Computed values

crystal & case & method & remark & log10(k$_{rev}$/s⁻¹) at 300 °C, per site at unit coverages \\
\hline
SiH$_{2}$I$_{2}$* → SiH$_{2}$I* + I* on Cl-precovered, Si-terminated tetragonal MoSi$_{2}$(112) (8.1 Cl/nm²) & 1.24 nm² cell & harmonic transition-state theory on optB88-vdW//rev-vdW-DF2 & the same calculation in rev-vdW-DF2 missed its lab check on clean surfaces' barriers; the surface itself rearranges; the layer rearranges into a higher form than its reference, and a lower one may exist; the layer rearranges into a lower form than its reference; the layer has a lower arrangement that the search missed; may include a further rebuilding of the surface; the barrier may be too low, as DFT didn't follow the whole path & 3.9 \\